Within r2SCAN meta-GGA, threefold-coordinated Si atom bonded to two Si and one O, close to the HfO2/Si(001) interface (0.6 Å into the Si from interface 2, the lower (001) face of Si against HfO2, total charge 0, reaction: Si• + H2O → Si-OH + H) (remark: one path at one site in one model; the released atom ends up bonded, not free; not checked against measurements) is found to have a final-state energy relative to the isolated neutral dangling bond and gas-phase H2O of -0.92 eV.

a near-interface Ge dangling bond with three Ge–Si back bonds in the SiO2/unstrained Si0.75Ge0.25(001) system (0.5 Å into the Si0.75Ge0.25 from interface 2, total charge 0, reaction: Ge• + H2O → Ge-OH + H) was studied in r2SCAN meta-GGA (remark: one path at one site in one model; the released atom ends up bonded, not free; an end point may not be fully relaxed; the products have a lower arrangement; not checked against measurements), where its final-state energy relative to the isolated neutral dangling bond and gas-phase H2O equals 1.01 eV.

Within LC-ωPBE, a Si dangling bond back-bonded to two C and one O near the SiO2/3C-SiC(001) interface (0.8 Å into the 3C-SiC from interface 1, total charge 0, reaction: Si• + H2O → Si-OH + H) (remark: one path at one site in one model; the bonds that change differ from those named; the products have a lower arrangement; not checked against measurements) is found to have a final-state energy relative to the isolated neutral dangling bond and gas-phase H2O of 1.48 eV.